HfMo2C2N in P3m1; r2SCAN meta-GGA; ρλ along the c-axis: 392.2 10⁻¹⁶ Ω m²